When MnSc2TiO6 in R3 is calculated with r²SCAN+U, the net spin moment is 0.00 Bohr magnetons per atom.

When RaLaCoIrO$_6$ in P1, No. 1 is calculated with r²SCAN+U, the computed lowest direct bandgap is 0.16 eV.

We ran r²SCAN on Ti$_2$Ni$_3$Sn$_2$ in R3m, No. 160 and found that its interband part of Im ε(ω) at a photon energy of 3 eV is 20 and its interband part of Im ε(ω) at a photon energy of 5 eV is 8.0.

We ran r²SCAN+U on Ba$_6$ZnMn$_2$Cl$_6$F$_{12}$ in P$\bar{3}$, No. 147 and found that its chlorine 3p occupation number per atom is 5.7, its chlorine 3p band centre (filled states only, valence band top at zero) is -2.07 eV, its fluorine 2p occupation number per atom is 5.8 and its fluorine 2p band centre (filled states only, valence band top at zero) is -3.43 eV.